Computed values

Formula	Space group	System	Theory	ΔE_sub [eV]
Ba3W2O9	R-3m	Sr substituting for Ba (site 1 of 2), 1 in 12	PET-OMAD-S+D3(BJ) (machine-learned potential)	-0.1